Calculated properties

formula, system, theory, remark, result
"slab model of the monoclinic Hf₀.₅Zr₀.₅O₂ (010) surface (P21/c, free-standing, 6 cation layers)", "ordering: alternating Hf/Zr planes, surface substitution: O → 2 F, substitutions per face per cell: 1, cell area: 27 Å²", r2SCAN+rVV10, not checked against measurements, cation layer 1–2 spacing change vs. bulk (layer 1 on the higher-E_vac side) -0.1 %; cation layer 2–3 spacing change vs. bulk (layer 1 on the higher-E_vac side) 0.4 %; cation layer 3–4 spacing change vs. bulk (layer 1 on the higher-E_vac side) -0.1 %; cation layer 4–5 spacing change vs. bulk (layer 1 on the higher-E_vac side) 0.1 %; cation layer 5–6 spacing change vs. bulk (layer 1 on the higher-E_vac side) 0.0 %
a free-standing (010) film of 6 cation layers cut from antipolar orthorhombic (Pbca) ZrO2, "indexed on a 10.1 × 5.3 × 5.1 Å cell, at +3% biaxial strain, bare", r2SCAN+rVV10, this method missed its lab check; it may have no barrier to the lower form; only metastable, "(d_1,2 − d_bulk)/d_bulk for cation planes numbered from the surface (mean over both sides of the slab) -1.3 %; (d_2,3 − d_bulk)/d_bulk for cation planes numbered from the surface (mean over both sides of the slab) 3.4 %; (d_3,4 − d_bulk)/d_bulk for cation planes numbered from the surface (mean over both sides of the slab) -0.4 %"
"freestanding (100)-oriented HfO₂ thin film 6 cation layers thick, cut from the ferroelectric orthorhombic Pca2_1 phase", "polar axis along c, 2 O per surface replaced by 2 F each, per 25 Å² cell", r2SCAN+rVV10, not checked against measurements, "(d_1,2 − d_bulk)/d_bulk for cation planes numbered from the surface (mean over both sides of the slab) 1.0 %; (d_2,3 − d_bulk)/d_bulk for cation planes numbered from the surface (mean over both sides of the slab) 0.1 %; (d_3,4 − d_bulk)/d_bulk for cation planes numbered from the surface (mean over both sides of the slab) 0.1 %"